Calculated properties

1. trisilicon tetranitride, Si primary knock-on atom (PKA), β-Si₃N₄ type, single 81 eV recoil event from a site 4-fold coordinated by N, 182-atom simulation cell at 0 K, initial velocity along [-0.9 -0.1 1 -0.09], 56° from head-on with a bonded atom, N lying 3.0 Å along the initial line of flight and 1.3 Å off it: r2SCAN molecular dynamics ΔE_pot at 37.07 fs (relative to the pristine crystal) 51.18 eV, ΔE_pot at 55.72 fs (relative to the pristine crystal) 54.42 eV